diamond cubic silicon [#227], Zn–Ni complex (Zn(Si)–Ni(i)), charge 0, spin 1, about C3v symmetry, nucleus: Ni with 1 Zn at 2.30 Å and 6 Si at 2.48 to 2.59 Å, part of the defect and with the most spin by DD-PBE0 on HSE06 geometries (remark: transition-metal guests' couplings missed their lab check; the ground state is unsure; much of the isotropic part may be the PAW potential's error; the orbital term is left out, and may be large) -> A_iso(⁶¹Ni) 29.4 MHz
BN [F-43m], Ni on B's site, charge -1, spin 1, about Cs symmetry, nucleus: Ni with 4 N at 1.81 to 1.82 Å, part of the defect and with the most spin by HSE (remark: transition-metal guests' couplings missed their lab check; much of the isotropic part may be the PAW potential's error; the orbital term is left out, and may be large) -> A_iso(⁶¹Ni) 41.9 MHz